Calculated properties

## α-quartz SiO2(0001) with 9.7 geminal silanols per nm², band of the O-H stretch of hydrogen-bonded OH bonded to Si (the lower in wavenumber of 2 such; one mode per cell) at the reacting site after the step O-H* + SiMe3(NMe2) → O-SiMe3* + HNMe2, 1.4 nm² cell
r2SCAN+rVV10 results
remark: not checked against measurements; the product may have lower forms
IR band intensity per simulation cell (electric field along the surface normal): 6.6 km/mol